{"formula": "monoclinic Cd3HgSSe3", "sg": "#6", "xc": "PBEsol", "transverse acoustic velocity v_T in polycrystalline form [km s⁻¹]": 1.572, "Debye temperature from elastic constants [K]": 175.1}